First-principles data

| Formula | Space group | Theory | Shear modulus [GPa] | Young's modulus [GPa] |
|---|---|---|---|---|
| tetragonal InPtLi₂ | P4/nmm, #129 | DFT (r2SCAN) | 18 | 50 |
| rhombohedral Lu₂AsTe | R3̄m, #166 | r²SCAN+rVV10 | 52 | 128 |
| monoclinic NbHf₅N₆ | C2/m, #12 | DFT (r2SCAN) | 157 | 399 |
| half-Heusler NiTiGe | - | r²SCAN+rVV10 | 96 | 241 |
| Cu14CoGa5S20 | I-4 | DFT (r2SCAN) | 28 | 77 |
| trigonal Mo₁₁Zn₅Na₆N₂₂ | P3m1, #156 | DFT-PBEsol | 97 | 249 |
| CsSrBi | P4/nmm | DFT (r2SCAN) | 7 | 18 |
| monoclinic Sn₃AgCa₃ | C2/m, #12 | DFT (r2SCAN) | 30 | 73 |